First-principles data

Q: What does PBE+D3(BJ) give for Na2SnO2 [P212121] (remark: doubtful: it includes the strain energy of another functional's geometry)?
A: The formation enthalpy is -1.51 eV/atom.

Q: What does DFT-PBEsol give for HfZrO4 [Cmmm]?
A: The harmonic mean of the directional hole effective masses is 2.006 m0.

Task: estimate the DFT-PBEsol result for Li2CdPb [Fm-3m] (on the lattice of Li2MgPb).
Answer: mean nearest-neighbour (NN) spacing 2.921 Å and average of the 8 shortest interatomic distances from the Cd site 2.921 Å

When MoSr2O4 (K2MgF4 type, I4/mmm) at ambient pressure is measured, a = 3.92, c = 12.84 Å.
Q: What does DFT-PBEsol give for MoSr$_2$O$_4$ [I4/mmm, #139] (P = 6 GPa)?
A: The a is 3.837 Å, the cell length c is 12.66 Å, the mass per unit volume is 5.974 g/cm^3 and the mean nearest-neighbour (NN) spacing is 2.092 Å.

Task: estimate the PET-OMat-S (machine-learned potential) result for TaHfSi$_4$ [F222, #22].
Answer: formation enthalpy -0.46 eV/atom

Task: estimate the DFT-PBE result for Ir2Pt2GeSi3 [Pm] (+2% biaxial strain in the (001) plane).
Answer: mean atomic volume 15.6 Å^3/atom

Q: What does MACE-MPA-0 (machine-learned potential) give for LiNaS$_2$ [P3m1, #156] (P3m1 ordered phase, 75% dissimilar pairs)?
A: The Θ$_D$ (elastic) is 287.1 K.

Q: What does DFT (LDA) give for Au3In2 [P-3m1] (remark: doubtful: it includes the strain energy of another functional's geometry)?
A: The formation enthalpy is -0.17 eV/atom.